Mg4In2SbAs (P4/mmm, no. 123) was studied in revPBE, where its formation energy equals -0.13 eV atom⁻¹.
Within LDA, the magnesium zinc oxide MgZnO2 (R3m, no. 160) (remark: doubtful: it includes the strain energy of another functional's geometry) is found to have a formation energy of -2.32 eV atom⁻¹.